Simulation summary

gas-phase dissociation MoO2(Me-amd)2⁻ (rearranged) → MoO(Me-amd)2 + O⁻, Me-amd: N,N'-dimethylacetamidinato by ωB97M-V//ωB97X-D3(BJ) (remark: not checked against measurements) => dissociation energy at 0 K 4.29 eV
AlN (aluminum nitride), H incorporated on the N sublattice by r2SCAN (remark: this charge state isn't settled) => distance from the H atom to its nearest neighbour, Al (charge -2) 1.73 Å, displacement of the H atom from the lattice site (charge -2) 1.31 Å
stepped Si(001)-2x1:Cl surface, SB steps, rebonded edge structure, reaction GeH2(g) + Cl* → GeH2Cl* (insertion in a surface bond) at a surface Si atom that is rebonded to a step, lateral cell area of 4.73 nm² by transition-state theory on RPBE//r2SCAN+rVV10 (remark: not checked against measurements) => log10 of the rate of crossing the barrier in s⁻¹ (from the gas at 1 Torr, per free site, 400 °C) -3.3, log10 of the rate of crossing the barrier in s⁻¹ (from the gas at 1 Torr, per free site, 600 °C) -2.0, log10 of the rate of crossing the barrier in s⁻¹ (from the gas at 1 Torr, per free site, 800 °C) -1.2, log10 of the rate of crossing the barrier in s⁻¹ (from the gas at 1 Torr, per free site, 1000 °C) -0.6, log10 of the rate constant of crossing the barrier in s⁻¹ (from the adsorbed state, 400 °C) 5.4, log10 of the rate constant of crossing the barrier in s⁻¹ (from the adsorbed state, 600 °C) 7.2
TS for gas-phase activation of SiH4 by IrCl3 via oxidative addition to form IrH(SiH3)Cl3, step 1 of the 2-step path with 2S+1 = 1 by ωB97X-D3(BJ) (remark: spin-contaminated) => magnitude of the imaginary frequency 90 cm-1, total Hirshfeld charge on the first reactant's atoms 0.06 e
OH-terminated amorphous SiO<sub>2</sub> (4.1 OH nm⁻²), C atom (in a molecule with no bond to the surface; bonded to 3 H and Si; one of 3 alike) of intact adsorbed SiMe3Cl, coverage 0.69 × 10¹⁴ cm⁻² by HSE06 ΔSCF on r2SCAN+rVV10 geometries (remark: its lab check passed, but had no case like this; one small patch, and a learned potential made the glass; the surface is metastable, as it has a lower form) => core-level C 1s binding energy (from the vacuum level of the adsorbate-free surface, calibrated to one measured line) 289.51 eV
gaseous GaMe(NMe2)⁺, singlet, cation of: (dimethylamido)(methyl)gallium by ωB97X-D3(BJ) => Hirshfeld charge on the Ga atom 0.82 e, Hirshfeld charge on the methyl ligand 0.09 e, Hirshfeld charge on the dimethylamido ligand 0.09 e
reaction RuO(cymene)* → RuO* + cymene* on Ru(10-15), cymene: p-cymene by rev-vdW-DF2 (remark: the path may not begin at the reactant's pose) => Ru-C distance in the transition state (breaking bond) 2.56 Å, magnitude of the transition state's imaginary frequency (rigid slab) 56 cm-1, net Bader charge on the adsorbate in the transition state -0.88 e, zero-point correction to the forward barrier 0.00 eV
Mg at the bcc Mo Σ5(001) twist boundary, 1.01 at/nm² of solute by RPBE (remark: the same calculation in r2SCAN missed its lab check) => segregation energy from its most stable site in bulk Mo (negative if bound) (most stable site) -0.31 eV
a free-standing (101) film of 6 cation layers cut from tetragonal (P42/nmc) HfO2, indexed on a 3.6 × 3.6 × 5.2 Å cell, 1×2 cell, bare by r2SCAN+rVV10 (remark: this method missed its lab check; it may have no barrier to the lower form; only metastable) => change from the bulk in the spacing between cation layers 1 and 2 (counted from the surface, mean of both faces) -1.5 %, change from the bulk in the spacing between cation layers 2 and 3 (counted from the surface, mean of both faces) -0.1 %, change from the bulk in the spacing between cation layers 3 and 4 (counted from the surface, mean of both faces) -0.2 %
AlMe3 adsorbed on hydroxylated α-Al2O3(1-102), with 4.1 terminal OH and 4.1 bridging OH per nm², coverage 0.82 per nm², intact by r2SCAN+rVV10 (remark: at best metastable, as a reacted form is lower in r2SCAN+rVV10) => deformation energy of the surface 0.86 eV, deformation energy of the adsorbate 0.73 eV, interaction energy of the deformed adsorbate and surface -3.46 eV, nonlocal dispersion term of the adsorption energy -0.39 eV
P21/c-phase Hf<sub>0.5</sub>Zr<sub>0.5</sub>O<sub>2</sub> with 3.12% of cation sites Al, 3.12% of cation sites Y and 1.56% of O sites vacant to compensate charge, zero pressure, one Hf<sub>15</sub>Zr<sub>15</sub>AlYO<sub>63</sub> SQS by r2SCAN+rVV10 => mean Bader charge of Al 2.59 e, mean Bader charge of Hf 2.72 e, mean Bader charge of Zr 2.68 e, mean Bader charge of Y 2.24 e, mean Bader charge of O -1.36 e
GaN (gallium(III) nitride), Ta incorporated on the Ga sublattice, spin state with total moment 0 μB for defect charge +2 and 1 μB for defect charge +1 by HISS (remark: this method missed its lab check) => transition level above valence band (+2/+1) 3.25 eV, transition level below conduction band (+2/+1) 0.81 eV
gas-phase oxidative addition of CH<sub>3</sub>OH to Rh(acac) to form RhH(CH<sub>3</sub>O)(acac), acac: acetylacetonate by r2SCAN-D4//ωB97X-D3(BJ) (remark: the same calculation in ωB97M-V missed its lab check on activation energies; a ground state's spin is unsure) => activation enthalpy at 298 K (from separated reactants, singlet path) -73.6 kJ/mol
pristine W(110), (cyclopentadienyl)tris(dimethylamido)hafnium adsorbed on a full inhibitor layer of trichloro(propyl)silane (bound by Si(nPr)Cl3 → SiC3H7* + 3 Cl*; 1.3 per nm²), less one molecule per cell,, slab cell with a surface area of 1.48 nm² by r2SCAN+rVV10 (remark: not checked against measurements; the inhibitors move aside, over an unknown barrier) => molecular adsorption energy (negative if bound) -3.25 eV
distorted cubic TaN(100) without adsorbates, Cl atom (bonded to Si, and to Ta of the surface) of intact adsorbed SiMe3Cl, coverage 0.65 × 10¹⁴ cm⁻² by r2SCAN ΔSCF on r2SCAN+rVV10 geometries (remark: not checked against measurements; the thin slab distorts; the surface is metastable, as it has a lower form; the slab is probably too thin, so it may be 0.4 eV off; at best metastable, as a reacted form is lower) => initial-state part of the Cl 2p3/2 shift (relative to Cl bonded to Si in gaseous SiMe3Cl, after adding the adsorbate-free surface's work function) 1.52 eV
a-GeO<sub>2</sub>, reaction Ge-O + HF → Ge-F + H-O of one molecule with one Ge-O bond, one bond selected for low E<sub>TS</sub>, r = 1.76 Å, CN(attacked Ge) = 4 O, CN(leaving O) = 2 Ge, θ(Ge–O–Ge) = 110° by r2SCAN+rVV10 (remark: barely checked against measurements; a learned potential made the glass; probably about 0.2 eV too low, to judge by coupled cluster on molecules; the attacked bond doesn't fully break) => transition-state energy (relative to the free gas and the empty glass) -0.08 eV
low-density amorphous structure of InGaZnO<sub>4</sub> at 5.53 grams per cubic centimetre, O atom (bonded to 1 In and 2 Ga; 3.84 Å from the defect) at interstitial H (charge +1; as a hydroxyl; nearest metals Zn at 2.5 Å, Ga at 2.7 Å, In at 2.8 Å, Zn at 2.9 Å and Zn at 3.0 Å) by LAK on r2SCAN geometries (remark: such values missed their lab check; a learned potential made the glass) => quadrupole coupling C_Q of ¹⁷O 5.01 MHz
surface dissociation step SiHCH3* + * → SiCH3* + H* on Co/Si-terminated CoSi2(110) by r2SCAN+rVV10//rev-vdW-DF2 (remark: not checked against measurements) => reaction energy (each species adsorbed separately) -0.48 eV
CH<sub>4</sub>* → CH<sub>3</sub>* + H* on Rh(111) by harmonic transition-state theory on r2SCAN+rVV10//rev-vdW-DF2 (remark: the same calculation in rev-vdW-DF2 missed its lab check on barriers; the slab's lower magnetic state isn't used) => log10 of the forward rate constant in s⁻¹ (200 °C) 6.3, log10 of the forward rate constant in s⁻¹ (300 °C) 7.1, log10 of the forward rate constant in s⁻¹ (400 °C) 7.7, log10 of the backward rate constant in s⁻¹ (300 °C, per site at unit coverages) 6.9, log10 of the reaction probability per collision from the gas (300 °C) -3.6
the reaction (EtCp)* + O* → cyclo[C(CHCH3)CHCHCHCH]* + OH* on Ni(111) by r2SCAN+rVV10//rev-vdW-DF2 (remark: the same calculation in rev-vdW-DF2 missed its lab check; the barrier may be too low, as DFT didn't follow the whole path) => activation barrier from the separately adsorbed reactants 0.84 eV
Ca–Hf pair (neutral atoms, isolated), lowest state found, E(AB) − E(A) − E(B) by scalar-relativistic LDA (remark: not checked against measurements) => interaction energy (0.3 Å apart) 8222.3 eV, interaction energy (0.35 Å apart) 5476.0 eV, interaction energy (0.4 Å apart) 3756.2 eV, interaction energy (0.45 Å apart) 2619.5 eV, interaction energy (0.5 Å apart) 1867.6 eV, interaction energy (0.6 Å apart) 1020.2 eV
wurtzite-structure GaN containing 8.33 at.% magnesium and 8.33 at.% zirconium relative to total cations, single-domain (0001) epitaxial film, +2% biaxial strain, alloy modeled by one Ga<sub>40</sub>Mg<sub>4</sub>Zr<sub>4</sub>N<sub>48</sub> SQS by PBEsol (remark: the same calculation in r2SCAN+rVV10 missed its lab check) => piezoelectric constant d33,f of a clamped film (along its normal) 5.88 pm/V
unsupported (110) slab of rutile SnO<sub>2</sub> (space group P42/mnm) containing 8 cation layers, unpassivated by r2SCAN+rVV10 (remark: not checked against measurements) => mean bond length of O bound to 2 cations (at the surface) 1.98 Å, mean Bader charge of O bound to 2 cations (at the surface) -1.21 e, mean bond length of O bound to 3 cations (at the surface) 2.07 Å, mean Bader charge of O bound to 3 cations (at the surface) -1.26 e
the reaction Ti(CH3CH(CH3)O)2* → Ti(CH3CH(CH3)O)* + CH3CH(CH3)O* on Al-terminated Al3Ti(110) by harmonic transition-state theory on r2SCAN+rVV10//rev-vdW-DF2 (remark: the same calculation in rev-vdW-DF2 missed its lab check on barriers; may include the slab's own magnetism; the program warned about an electronic state) => log10 of the forward rate constant in s⁻¹ (200 °C) 0.2, log10 of the forward rate constant in s⁻¹ (300 °C) 2.4, log10 of the forward rate constant in s⁻¹ (400 °C) 4.0